According to DFT (r2SCAN), trigonal BaMg$_{2}$PNO$_{8}$ (P3) (remark: doubtful: the cell and its end members may not have kept one structure) has an energy of mixing from BaMg2P2O8 and BaMg2N2O8 in the P-3 structure of 16.92 meV/atom.